Computed values

Task: estimate the r²SCAN result for the (100) surface of Mn2Ni4InGa (space group P4/mmm).
Answer: surface energy σ 1.75 J/m^2

Q: What does r²SCAN give for Hg₂GeSiP₄ (space group I-4, No. 82)?
A: The magnetic moment is 0.00 μB per atom.

Task: estimate the r²SCAN result for barium ozonide (space group P4₁2₁2, No. 92).
Answer: mean atomic volume 24.0 A^3/atom

Q: What does r²SCAN give for the (0001) surface of Bi5NiPd10Te7 (space group P3m1) (no spin)?
A: The surface energy σ is 0.17 J/m^2.

Task: estimate the r²SCAN+rVV10 result for Na₂ThI₄Cl₂ (space group P4₂/mnm, No. 136) (face: (0 0 1)).
Answer: weighted surface energy of the Wulff shape 0.15 J/m^2, Wulff shape flatness 1.06, particle elongation (Gibbs–Wulff construction) 1, Wadell sphericity of the Wulff polyhedron 0.91, energy of formation for a particle 5 nanometres in size -1.643 eV/atom and A({001})/A_total from the Wulff construction 19 %

Task: estimate the r²SCAN result for Al₂Ti₇O₁₅ (space group C2/m, No. 12).
Answer: density 4.17 g/cm³, energy relative to competing phases 5 meV per atom, cohesive energy 6.70 eV/atom and electronic DOS g(E_F) 0.28 per eV per atom

Task: estimate the r²SCAN+rVV10 result for AgZn₂AlTe₄ (space group P-42m, No. 111).
Answer: density 5.52 g/cm³ and cohesive energy 2.98 eV/atom

Task: estimate the r²SCAN, against HSE06's band edges result for K on Ba's site in Ba4ZrO6 (space group R-3c).
Answer: distance of the deepest charge transition level from the closer band edge 0.63 eV, acceptor ionization energy 0.63 eV, classical capture barrier 2.18 eV and photon energy at the acceptor emission maximum 2.95 eV

Q: What does HSE06+MBD-FI (on r²SCAN+rVV10's structures) give for CaP₂O₆N₂H₆ (space group P-3, No. 147) (scheme: MBD-FI, parts: layers)?
A: The interlayer binding energy (HSE06+MBD-FI) is 110.3 meV/Å².

Task: estimate the r²SCAN result for Hf₄Ti₂TlPbB₁₀ (space group P3m1, No. 156).
Answer: G-modulus 127 GPa and Young's modulus 303 GPa

Q: What does r²SCAN+rVV10 give for GaAlSb₂ (space group P-4m2, No. 115)?
A: The density is 4.90 g/cm³, the energy relative to competing phases is 2 meV per atom and the cohesive energy is 3.31 eV/atom.

Q: What does r²SCAN give for Li₂₁Pd₁₆H₂₁ (space group Pmmm, No. 47)?
A: The magnetic moment is 0.00 μB per atom.

Q: What does r²SCAN give for Zr₁₁N₁₂ (space group R-3m, No. 166)?
A: The computed band gap E_g is 0.00 eV.

Task: estimate the the study of adsorption in HSE06 (starting from r²SCAN's structures) result for the (01-12) surface of Th3CN2 (space group P-3m1).
Answer: adsorption energy E_ads of H at the HSE06 level -0.60 eV, adsorption energy E_ads of N at the HSE06 level -1.61 eV and HSE06 adsorption energy of H relative to that of N 1.01 eV

Q: What does r²SCAN give for TiWC (space group P4/nmm)?
A: The magnetic moment is 0.00 μB per atom.

Task: estimate the the study of adsorption in HSE06+D4 (starting from r²SCAN's structures) result for Sr₆Si₂O₉Te(331) (space group Fm-3m, No. 225).
Answer: energy of adsorption of hydrogen from D4-corrected HSE06 -1.39 eV

Task: estimate the r²SCAN result for Cu₂Fe₃S₁₀ (space group P1, No. 1).
Answer: G-modulus 87 GPa and Young's modulus 209 GPa

Task: estimate the r²SCAN result for Co₁₉Si₈B₄ (space group C2, No. 5).
Answer: computed band gap E_g 0.00 eV

Task: estimate the r²SCAN result for indium titanate (space group Pnma, No. 62).
Answer: mean atomic volume 11.9 A^3/atom

Q: What does r²SCAN give for cobalt monoboride(010) (space group Pnma, No. 62) (slab: large)?
A: The DFT-r2SCAN H₂O adsorption energy is -0.56 eV.

Q: What does r²SCAN+U+rVV10 give for CuSeO4 (space group P-1)?
A: The E_f is -0.75 eV/atom.
Experiment gives CuSeO4 (phase not stated) a formation enthalpy of -114.36 kcal/mol, or -0.82652 eV/atom (298 K).

Q: What does derived from the study of a defect (r²SCAN, against HSE06's band edges), and from the study of self-trapping (r²SCAN, with the carrier's self-interaction removed) give for Bi₂₅VO₄₀ (space group C2, No. 5)?
A: The energy change on substituting a proton for a hole is -0.93 eV.

Q: What does r²SCAN give for CoNi₉ (space group P2₁, No. 4)?
A: The magnetic moment is 0.85 μB per atom.
Experimentally, Co0.1Ni0.9 (alloy, fcc, Fm-3m) has a saturation moment per atom of 0.712 μB (298 K).

Task: estimate the GGA-PBEsol result for Sc₂PdSn (space group Fm-3m, No. 225).
Answer: magnetic moment 0.00 μB per atom

Task: estimate the r²SCAN result for Nb2VTe4 (space group C2/m).
Answer: G-modulus 42 GPa and Young's modulus 103 GPa

Task: estimate the r²SCAN result for LiBa₃LaSi₂N₆ (space group Cc, No. 9).
Answer: magnetic moment 0.00 μB per atom

Task: estimate the r²SCAN result for GdY2Sc2ZrO8(O2)2 (space group Cm).
Answer: E_f -3.18 eV/atom

Q: What does r²SCAN+rVV10 give for BaMgTe₂ (space group I-42d, No. 122)?
A: The magnetic moment is 0.00 μB per atom.

Task: estimate the r²SCAN+U result for NaBa₈Cu₃(AsO₄)₇(SO₄) (space group P1, No. 1) (remark: the magnetic order is undecided).
Answer: largest atom-resolved magnetic moment 0.71 μB, saturation magnetization 0.01 T and energetic preference for ferromagnetism over the lowest-lying alternative ordering -6 meV per magnetic atom

Task: estimate the r²SCAN result for La₂SbN (space group Cmcm, No. 63).
Answer: mean atomic volume 28.0 A^3/atom

Task: estimate the r²SCAN+U result for Ca₃CeAgV₃O₁₃(010) (space group P-1, No. 2) (on: anion).
Answer: adsorption energy of atomic hydrogen on a surface anion -1.03 eV

Task: estimate the r²SCAN result for Sn₅As₆ (space group C2/m, No. 12).
Answer: magnetic moment 0.00 μB per atom